When TiGeO<sub>4</sub> [I-4m2, tetragonal] (+2.4% biaxial strain parallel to (001)) is calculated with GGA-PBEsol, the reciprocal of the direction-averaged inverse hole effective mass is 1.662 m₀, the strain energy is 10.58 meV/atom and the average in-plane stress (σ<sub>xx</sub> + σ<sub>yy</sub>)/2 (tensile > 0) is 6.439 GPa.
We ran GGA-PBEsol on K<sub>2</sub>TeSe<sub>3</sub> [Cc, monoclinic] (remark: doubtful) and found that its reciprocal of the direction-averaged inverse hole effective mass is 1.616 m₀.
When LiCuTe [F-43m] is calculated with mBJ, the reciprocal of the direction-averaged inverse hole effective mass is 0.416 m₀.
When SnPbSe<sub>4</sub>O<sub>12</sub> [P-1, triclinic] is calculated with PBEsol+D3(BJ), the reciprocal of the direction-averaged inverse hole effective mass is 2.631 m₀ and the formation energy referenced to the P21/c phases of SnSe<sub>2</sub>O<sub>6</sub> and PbSe<sub>2</sub>O<sub>6</sub> is 0.326 meV/atom.
We ran PBEsol+D3(BJ) on Ge<sub>4</sub>SF<sub>6</sub> [R3, rhombohedral] and found that its reciprocal of the direction-averaged inverse hole effective mass is 1.273 m₀.
When YSc<sub>2</sub>InN<sub>4</sub> [Cmmm, orthorhombic] is calculated with HSE (remark: doubtful), the reciprocal of the direction-averaged inverse hole effective mass is 0.486 m₀.
We ran mBJ on AgNaCdSiS<sub>4</sub> [I-4, tetragonal] and found that its reciprocal of the direction-averaged inverse hole effective mass is 1.769 m₀.
When Zn<sub>4</sub>Se<sub>2</sub>STe [Cm, monoclinic] is calculated with GGA-PBEsol, the reciprocal of the direction-averaged inverse hole effective mass is 0.265 m₀, the shear modulus (VRH average) is 27.53 GPa, the isotropic Young's modulus in the Voigt–Reuss–Hill (VRH) scheme is 71.98 GPa, the maximum zone-centre phonon frequency ω<sub>max</sub> of the modelled cell is 289.8 cm^-1, the formation energy referenced to the Cm phases of Zn<sub>4</sub>S<sub>3</sub>Te and Zn<sub>4</sub>Se<sub>3</sub>Te is 5.327 meV/atom and the Poisson's ratio (Voigt–Reuss–Hill average) is 0.307.
We ran BLYP on ScInN<sub>2</sub> [I4<sub>1</sub>/amd, tetragonal] and found that its reciprocal of the direction-averaged inverse hole effective mass is 0.568 m₀.
When NaC<sub>2</sub>Se<sub>2</sub> [C2/m, monoclinic] is calculated with GGA-PBEsol, the reciprocal of the direction-averaged inverse hole effective mass is 0.341 m₀.
We ran EV93 on VCoSi [F-43m] (remark: doubtful) and found that its reciprocal of the direction-averaged inverse hole effective mass is 0.727 m₀.
We ran HSE12s+SOC on La2Ga2O2Se3S [Pmc21] and found that its reciprocal of the direction-averaged inverse hole effective mass is 0.487 m₀ and its formation energy referenced to the Pbcm phases of LaGaOS<sub>2</sub> and LaGaOSe<sub>2</sub> is 6.902 meV/atom.
When RbTaAs2 [I-42d] is calculated with rSCAN, the reciprocal of the direction-averaged inverse hole effective mass is 0.340 m₀.
We ran r²SCAN+rVV10 on In2AlGaS2Se2 [Pm] and found that its reciprocal of the direction-averaged inverse hole effective mass is 0.444 m₀.
When B<sub>5</sub>N<sub>4</sub>Sb [I-4, tetragonal] is calculated with TASK, the reciprocal of the direction-averaged inverse hole effective mass is 0.799 m₀.
We ran mBJ on Zr<sub>3</sub>GeO<sub>8</sub> [P-43m, cubic] (remark: doubtful) and found that its reciprocal of the direction-averaged inverse hole effective mass is 3.479 m₀.
When Ga<sub>2</sub>Al<sub>2</sub>P<sub>3</sub>Sb [C2, monoclinic] is calculated with r²SCAN, the reciprocal of the direction-averaged inverse hole effective mass is 0.259 m₀.
We ran SCAN on Cd<sub>2</sub>GeS<sub>4</sub> [I-4, tetragonal] and found that its reciprocal of the direction-averaged inverse hole effective mass is 1.189 m₀.
When Li<sub>2</sub>YSbTe<sub>4</sub> [P2/m, monoclinic] is calculated with r²SCAN+D3(BJ)-ATM, the reciprocal of the direction-averaged inverse hole effective mass is 0.237 m₀.
We ran GGA-PBEsol on BaCd<sub>2</sub>C<sub>3</sub>N<sub>6</sub> [C2/m, monoclinic] and found that its reciprocal of the direction-averaged inverse hole effective mass is 0.919 m₀, its shear modulus (VRH average) is 20.00 GPa, its isotropic Young's modulus in the Voigt–Reuss–Hill (VRH) scheme is 55.25 GPa, its maximum zone-centre phonon frequency ω<sub>max</sub> of the modelled cell is 2040 cm^-1, its formation energy referenced to the R-3m phases of CdCN<sub>2</sub> and BaCN<sub>2</sub> is 8.810 meV/atom and its Poisson's ratio (Voigt–Reuss–Hill average) is 0.381.
When B<sub>2</sub>NP [Pmn2<sub>1</sub>, orthorhombic] is calculated with DFT-LDA, the reciprocal of the direction-averaged inverse hole effective mass is 0.383 m₀.
We ran GGA-PBEsol on BeCuGaS<sub>3</sub> [Cm, monoclinic] (remark: doubtful) and found that its reciprocal of the direction-averaged inverse hole effective mass is 1.042 m₀.
We ran AM05 on NaLi<sub>2</sub>F<sub>3</sub> [Immm, orthorhombic] (remark: doubtful) and found that its reciprocal of the direction-averaged inverse hole effective mass is 2.442 m₀.
When HgZn<sub>3</sub>S<sub>2</sub>Se<sub>2</sub> [P3m1, trigonal] is calculated with AM05+U, the reciprocal of the direction-averaged inverse hole effective mass is 0.335 m₀.
When Na8Se3O [Pm-3m] is calculated with mBJ (remark: doubtful), the reciprocal of the direction-averaged inverse hole effective mass is 6.088 m₀.
We ran r²SCAN on Cs<sub>2</sub>PbSeSO<sub>8</sub> [R3m, rhombohedral] and found that its reciprocal of the direction-averaged inverse hole effective mass is 3.213 m₀ and its maximum zone-centre phonon frequency ω<sub>max</sub> of the modelled cell is 1137 cm^-1.
When CaZrSiGeO<sub>7</sub> [P1, triclinic] is calculated with N12 (remark: doubtful), the reciprocal of the direction-averaged inverse hole effective mass is 3.280 m₀.
We ran DFT-LDA on KICl<sub>2</sub> [R-3m, rhombohedral] and found that its reciprocal of the direction-averaged inverse hole effective mass is 1.069 m₀, its shear modulus (VRH average) is 6.62 GPa, its isotropic Young's modulus in the Voigt–Reuss–Hill (VRH) scheme is 17.71 GPa, its C<sub>11</sub> is 30.03 GPa and its C<sub>12</sub> is 19.12 GPa.
When InGaAs<sub>2</sub>O<sub>8</sub> [C2, monoclinic] is calculated with mTASK (remark: doubtful), the reciprocal of the direction-averaged inverse hole effective mass is 4.425 m₀.
When Cs<sub>2</sub>MoOF<sub>5</sub> [I4mm, tetragonal] is calculated with DFT-LDA (remark: doubtful), the reciprocal of the direction-averaged inverse hole effective mass is 8.751 m₀.
We ran r²SCAN on Pb<sub>3</sub>ZnSTe<sub>3</sub> [R3m, rhombohedral] (remark: doubtful: the gap is so narrow that the bands may be inverted) and found that its reciprocal of the direction-averaged inverse hole effective mass is 0.166 m₀.
We ran r²SCAN on CsNa<sub>2</sub>SbSe<sub>2</sub>S<sub>2</sub> [Fmm2, orthorhombic] and found that its reciprocal of the direction-averaged inverse hole effective mass is 1.843 m₀, its maximum zone-centre phonon frequency ω<sub>max</sub> of the modelled cell is 372.2 cm^-1 and its formation energy referenced to the I-42m phases of CsNa<sub>2</sub>SbSe<sub>4</sub> and CsNa<sub>2</sub>SbS<sub>4</sub> is 0.115 meV/atom.